{"compound": "molybdenum", "space_group": "Im-3m, #229", "system": "unsupported nanowire of diameter 0.6 nm with its axis along [111], made, 5 atoms in one repeat length", "method": "PBEsol on rescaled r2SCAN geometries", "remark": "this method missed its lab check on elements' work functions", "work function [eV]": 4.20}
{"compound": "gaseous NiHI", "system": "name: hydridoiodonickel", "method": "ωB97M-V//ωB97X-D3(BJ)", "I 5p share of the orbital emptied by vertical ionization [%]": 96, "root-mean-square radius of the orbital emptied by vertical ionization [Å]": 1.5}
{"compound": "wurtzite gallium(III) nitride", "space_group": "P6₃mc, #186", "system": "Zn-on-Ga substitution, charge 0, spin 1/2, about Cs symmetry, nucleus: Ga with 4 N at 1.93 to 1.95 Å, 1.94 Å from the atom with the most spin, mean of 2 alike", "method": "HSE", "quadrupole coupling eQVzz/h of ⁶⁹Ga [MHz]": 8.76, "field-gradient asymmetry η": 0.38, "net spin on the atom (in its Voronoi cell) [electrons]": -0.005, "net s spin on the atom (in its PAW sphere) [electrons]": -0.005, "net p spin on the atom (in its PAW sphere) [electrons]": -0.006, "net d spin on the atom (in its PAW sphere) [electrons]": 0.008}
{"compound": "ScF₃ (bulk)", "space_group": "Pm-3m", "system": "etch reaction ScF3(s) + 3 CH4(g) → Sc(CH3)3(g) + 3 HF(g)", "method": "rev-vdW-DF2//r2SCAN+rVV10", "remark": "only r2SCAN+rVV10 has a lab check's verdict", "overall reaction energy per atom removed [eV]": 11.28}
{"compound": "SiO2 on Si(001)", "system": "O atom (bonded to 2 Si at 1.63 to 1.67 Å with an angle of 135°; 2.4 Å from the defect's centre; 0.4 Å into the Si from the interface) at an O vacancy (charge 0; 1.4 Å into the amorphous SiO2 from the interface) in a stack", "method": "HSE06 ΔSCF", "remark": "atoms' shifts narrowly missed their lab check; one small model of the interface; includes this model's interface dipole", "core-level O 1s binding-energy shift (relative to the mean line inside the amorphous SiO2 without the defect) [eV]": -1.45}
{"compound": "P_Si at the (011) twin boundary in C54 TiSi₂", "system": "one solute per 1.13 nm² of boundary, lattice parameters ordered a < b < c", "method": "GGA-PBEsol", "remark": "not checked against measurements; the fracture surfaces are metastable", "Rice-Wang change in the work of separation per solute atom (negative if embrittling) (solute left where the cleavage finds it) [eV]": -0.40}
{"compound": "W adatom on Cu(110)", "method": "transition-state theory on RPBE with r2SCAN+rVV10's prefactor", "remark": "the same calculation in r2SCAN+rVV10 missed its lab check on barriers; the adatom is metastable, as it's lower once it enters or rearranges the surface; functionals disagree on its spin; the prefactor is assumed, and may be tenfold off; only a scale, as the barrier is under 3 kT", "rate per path of exchange with a surface atom (25 °C) [s⁻¹]": 2.6e+11, "rate per path of exchange with a surface atom (100 °C) [s⁻¹]": 4.3e+11, "rate per path of exchange with a surface atom (250 °C) [s⁻¹]": 7.7e+11, "rate per path of exchange with a surface atom (400 °C) [s⁻¹]": 1.1e+12}
{"compound": "amorphous GeS2", "system": "reaction Ge-S + H2O → Ge-OH + H-S of one molecule with one Ge-S bond, at one 2.23 Å bond picked as typical, with the attacked Ge bonded to 4 S, and the leaving S to 2 Ge at an angle of 109° to the bond", "method": "rev-vdW-DF2 on r2SCAN+rVV10 geometries", "remark": "the same calculation in r2SCAN+rVV10 missed its lab check on reaction energies; a learned potential made the glass", "reaction energy (from the free gas and the empty glass, negative if favourable) [eV]": 0.41}
{"compound": "InGaZnO4 (R3m) with Sb on 11.1% of the Zn sites (1.4×10²¹ cm⁻³)", "system": "crystal with Ga and Zn in separate layers, periodic array of neutral dopants, at the undoped r2SCAN lattice, no spin-orbit coupling", "method": "HSE06 on r2SCAN geometries", "remark": "not checked against measurements", "Fermi level above the conduction band edge (undoped host with as many electrons in rigid bands) [eV]": 1.329, "density of states at the Fermi level (undoped host with as many electrons in rigid bands) [per eV per cm³]": 2e+21}
{"compound": "clean TiN(100) surface", "system": "reaction PhPO3H2 → C6H6O3P* + H* (by O-H scission, with the H going to the surface's N; PhPO3H2 = phenylphosphonic acid), supercell area of 1.16 nm²", "method": "r2SCAN+rVV10", "length of the new H-N bond in the product [Å]": 1.02}
{"compound": "gas-phase dissociative ionization e⁻ + In(NEtMe)2 → In(NEtMe)⁺ + NEtMe + 2 e⁻", "method": "PBE0-D3(BJ)//ωB97X-D3(BJ)", "remark": "not checked against measurements", "thermochemical threshold energy at 0 K [eV]": 7.30}
{"compound": "gaseous GeOI", "system": "name: iodooxogermanium", "method": "B2GP-PLYP-D3(BJ)//ωB97X-D3(BJ)", "remark": "not checked against measurements", "vertical ionization energy [eV]": 9.85, "adiabatic ionization energy (the cation is rearranged) [eV]": 8.07, "adiabatic electron affinity [eV]": 3.66}